First-principles data

According to r2SCAN+rVV10, the orthorhombic YScO3(100)/cubic NiSi2(110) interface (remark: an idealized interface; this method failed its lab check) has an inverse areal capacitance of the interface with ions free to relax of 0.4 m²/F and an added EOT (electronic + ionic response) of 0.1 angstrom.
According to r2SCAN+rVV10, the rhombohedral LaAlO3(10-14) (distorted by relaxation)/cubic Al(110) interface (remark: an idealized interface; this method failed its lab check) has an inverse areal capacitance of the interface with ions free to relax of 0.4 m²/F and an added EOT (electronic + ionic response) of 0.1 angstrom.
According to r2SCAN+rVV10, the Si3N4/Si(111) interface, slab 3 of 3 (remark: an idealized interface; not checked against measurements) has an inverse areal capacitance of the interface with ions free to relax of 2.2 m²/F and an added EOT (electronic + ionic response) of 0.8 angstrom.
At the r2SCAN+rVV10 level, P42/nmc HfO2(101) on Fm-3m Pt(111), which rearranged (remark: it rests on a soft mode; an idealized interface; this method failed its lab check) shows an inverse areal capacitance of the interface with ions free to relax of 0.6 m²/F and an added EOT (electronic + ionic response) of 0.2 angstrom.